Formula, Space group, System, Method, Remark, Result
InPd3Nb12, Pmmm, "v_Nb× (site 1 of 5), 32-atom cell", rev-vdW-DF2, -, density of states within about 0.4 eV of the Fermi energy 1.073 states/eV per atom
AlPt3Ca2Ge4, P-4m2, "v_Ca×, 30-atom cell, from the pure elements", LDA, doubtful: it includes the strain energy of another functional's geometry, defect formation enthalpy ΔH_f 4.2 eV
Al2CuCoRu2, P4/mmm, -, HISS, -, density of states within about 0.2 eV of the Fermi energy 0.602 states/eV per atom
boron carbide, Cm, "Ge_C (site 1 of 3), 1 in 12", vdW-DF-cx, doubtful: it includes the strain energy of another functional's geometry, substitution energy 2.1 eV
lanthanum diselenide, P21/c, "Bi_Se (next to 1 Se), 1 in 16", AM05, doubtful: it includes the strain energy of another functional's geometry, substitution energy 1.0 eV
Ag5La4Sr, -, "thin film exposing the (110) face, about 8 Å thick, with Au for the outermost Ag", PBEsol, -, density of states within about 0.2 eV of the Fermi energy 0.989 states/eV per atom
Ca2CuZn4Ge3, C222, "Si substituting for Ge (4-fold site), 1 in 9", PBEsol, -, cell parameter a 5.743 Å; length of lattice vector b 5.739 Å; lattice constant c 10.77 Å; average bond length at the dopant site (4 nearest neighbors) 2.450 Å; relative variation of the volume per atom -0.564 %
HfFeRhIn, F-43m, "neutral Hf-on-Fe antisite, 32-atom cell", r2SCAN, doubtful, mean radial displacement of the defect's first coordination shell (positive outward) 0.107 Å; maximum host-atom displacement 0.115 Å
Ga15LiNb20, Amm2, -, SOGGA, -, density of states within about 0.4 eV of the Fermi energy 0.542 states/eV per atom
CuPd2Sc, -, "thin film exposing the (100) face, about 10 Å thick ({110} on the underlying tetragonal axes), with Au for the outermost Cu", PBEsol, -, WF 4.1 eV
Sr2AgGa, Amm2, "(010) surface, 4.5 Å film", r2SCAN, doubtful, density of states within about 0.2 eV of the Fermi energy 0.593 states/eV per atom
Sn6Cu4AuCo (1 0 0) surface, C2/m, 18.7 Å film, r2SCAN, -, density of states within about 0.2 eV of the Fermi energy 0.467 states/eV per atom
Au6La5Sr, C2/m, "Ga_Au (next to 6 Au, 6 La and 2 Sr), 1 in 18", PET-MAD-S 1.6 (machine-learned potential), -, substitution energy 0.5 eV
CoLaGeN (1 0 0) surface, P4/nmm, 3.8 Å film, HISS, -, theoretical E_g 0.0 eV
IrCs2OCl5 (0 0 1) surface, Cmcm, 4.3 Å film, HSE06, -, ⟨d_NN⟩ 2.473 Å; slab thickness between the outermost nuclei 3.327 Å; shortest interatomic distance 1.762 Å
InZn2LaMg, F222, -, SOGGA, -, density of states within about 0.4 eV of the Fermi energy 0.563 states/eV per atom
ZrW2O8, Pmn21, "neutral W vacancy (site 2 of 2), 44-atom cell, from the pure elements", PBEsol, -, defect formation enthalpy ΔH_f 13.0 eV
La3AuAg3, Imm2, -, r2SCAN, -, cell parameter a 3.898 Å; length of lattice vector b 4.703 Å; lattice constant c 20.75 Å; calculated density 8.185 g/cm3; ⟨d_NN⟩ 2.961 Å; shortest interatomic distance 2.734 Å
ordered W0.5Mo0.5Ge2 (1 1 0) surface, P4/mmm, 4.7 Å film, HSE06, doubtful: it includes the strain energy of another functional's geometry, surface formation energy 1.9 J/m²
Y3InO, P63/mmc, "neutral In vacancy, 30-atom cell, from the pure elements", PBEsol, -, defect formation enthalpy ΔH_f 4.1 eV
ordered CoGe0.2Si0.8 (1 0 1) surface, P4/m, 9.7 Å film, HSE06, doubtful: it includes the strain energy of another functional's geometry, surface formation energy 1.5 J/m²
W2Mo3Al2, R-3m, -, PBEsol, -, density of states within about 0.4 eV of the Fermi energy 0.817 states/eV per atom; mixing enthalpy with respect to R-3m Al2W5 and R-3m Al2Mo5 -38.79 meV atom⁻¹
Al3Ga5P2As6, Pm, "P_Al× (site 3 of 3), 32-atom cell, from the pure elements", r2SCAN, doubtful, defect formation enthalpy ΔH_f 3.2 eV
TiRuNiPt, Pmmm, -, r2SCAN, -, cell parameter a 3.619 Å; length of lattice vector b 3.779 Å; lattice constant c 3.951 Å; calculated density 12.38 g/cm3; ⟨d_NN⟩ 2.616 Å; average distance from Ti to its 12 nearest neighbors 2.676 Å
CoPd, P-6m2, "(11-20) surface, 6.6 Å film", r²SCAN+rVV10, -, density of states within about 0.2 eV of the Fermi energy 0.814 states/eV per atom; spin polarization around the Fermi energy -60.70 %; largest on-site spin moment 2.324 μ_B
Ge2C (1 0 0) surface, I-4m2, 7.0 Å film, r2SCAN, -, density of states within about 0.2 eV of the Fermi energy 0.216 states/eV per atom
Cd2La2PSbO2, P4mm, "v_La× (site 1 of 2), 32-atom cell, from the pure elements", PBEsol, doubtful, defect formation enthalpy ΔH_f 6.5 eV
W2Nb2Ge3Si5, Pmm2, "v_Nb× (next to 2 Ge and 8 Si), 24-atom cell, from the pure elements", r2SCAN, -, defect formation enthalpy ΔH_f 4.0 eV
In3NiRh2Y3, P-62m, -, r²SCAN+rVV10, doubtful: it includes the strain energy of another functional's geometry, E_f -0.8 eV atom⁻¹
InAlPSb, P3m1, "neutral Sb-on-In antisite, 36-atom cell", LDA, -, density of states within about 0.4 eV of the Fermi energy 0.153 states/eV per atom
ordered PbS0.25Se0.75, Cmmm, "Te_Se (site 1 of 2), 1 in 12", HSE06, -, substitution energy 0.5 eV
Al3In5As6Sb2, P1, "Sb_In× (site 5 of 5), 32-atom cell, from the pure elements", r²SCAN+rVV10, doubtful: it includes the strain energy of another functional's geometry, defect formation enthalpy ΔH_f 2.1 eV